harmonic transition-state theory on rev-vdW-DF2 run on loss of one H atom from adsorbed CH₃C(C)C(CH)(CH₃)O to the Ru(0001) surface, leaving CH₃C(C)C(C)(CH₃)O* and H* (remark: this method missed its lab check on barriers) finished: log10 of the forward rate constant in s⁻¹ (200 °C) = 11.3, log10 of the forward rate constant in s⁻¹ (300 °C) = 11.7, log10 of the forward rate constant in s⁻¹ (400 °C) = 11.9, log10 of the backward rate constant in s⁻¹ (300 °C, per site at unit coverages) = 7.5
harmonic transition-state theory on rev-vdW-DF2 run on MoO* + * → Mo* + O* on Mo(321), with * a surface site (remark: this method missed its lab check on barriers) finished: log10 of the forward rate constant in s⁻¹ (200 °C) = 6.7, log10 of the forward rate constant in s⁻¹ (300 °C) = 7.7, log10 of the forward rate constant in s⁻¹ (400 °C) = 8.5, log10 of the backward rate constant in s⁻¹ (300 °C, per site at unit coverages) = 9.1